Computed values

Crystal, Space group, Case, Functional, Remark, Result
HfZr2Se3Te3, P3m1, -, DFT-r2SCAN, -, "near-Fermi-level density of states (DOS, window half-width ≈ 0.4 eV) 0.205 states/eV per atom"
triiron silicide (Fe3Si), P6_3/mmc, "(0001) facet, film thickness 6.1 Å", HSEsol, doubtful: it includes the strain energy of another functional's geometry, E_surf 1.86 J/m2
Ca2Cu3Ge, P63/mmc, -, HSEsol, -, "near-Fermi-level density of states (DOS, window half-width ≈ 0.4 eV) 0.337 states/eV per atom"
ZnHgPbS3, C2, -, DFT-r2SCAN, -, electron effective mass m* 0.49 mₑ